{"compound": "yttrium copper silicide YCuSi", "space_group": "P6_3/mmc", "system": "(0001) surface, top layer Y, then CuSi", "method": "DFT (r2SCAN)", "work function [eV]": 3.45}
{"compound": "LuNiGa4 intermetallic", "space_group": "Cmcm", "system": "(010) surface, top layer Ga, then Lu", "method": "DFT (r2SCAN)", "work function [eV]": 4.48}
{"compound": "CaCrNiAs2", "space_group": "I-4m2", "system": "(001) surface, ending in half a plane of Ca over As", "method": "DFT (r2SCAN)", "work function [eV]": 2.10}
{"compound": "NdPtSn", "space_group": "P-62m", "system": "(11-21) surface, ending in PtSn over Nd", "method": "DFT (r2SCAN)", "work function [eV]": 4.07}
{"compound": "Sc5Rh2In4", "space_group": "Pbam", "system": "(100) surface, ending in Sc over In", "method": "DFT (r2SCAN)", "work function [eV]": 3.69}
{"compound": "Ti3TaAl2 intermetallic", "space_group": "P-3m1", "system": "(0001) surface, top layer Ti, then Al", "method": "DFT (r2SCAN)", "work function [eV]": 3.09}
{"compound": "ZrRhBi intermetallic", "space_group": "F-43m", "system": "(111) surface, top layer Bi, then Rh", "method": "DFT (r2SCAN)", "work function [eV]": 4.49}
{"compound": "strontium iron cobalt germanide SrFeCoGe2", "space_group": "I-4m2", "system": "(101) surface, top layer half a plane of Sr, then Co", "method": "DFT (r2SCAN)", "work function [eV]": 2.44}
{"compound": "europium zinc silicide EuZnSi", "space_group": "P6_3/mmc", "system": "(10-10) surface, top layer 2 Eu, then ZnSi", "method": "DFT (r2SCAN)", "work function [eV]": 2.46}
{"compound": "vanadium gallium carbide V8GaC4", "space_group": "C2/m", "system": "(010) surface, top layer V8GaC4, then V8GaC4", "method": "DFT (r2SCAN)", "work function [eV]": 3.72}
{"compound": "Li2MgIr intermetallic", "space_group": "P-43m", "system": "(111) surface, top layer 3 Li, then LiMg3", "method": "DFT (r2SCAN)", "work function [eV]": 3.23}
{"compound": "Fe2AuAl3 intermetallic", "space_group": "P4/mmm", "system": "(001) surface, top layer half a plane of Au, then Al", "method": "DFT (r2SCAN)", "work function [eV]": 4.84}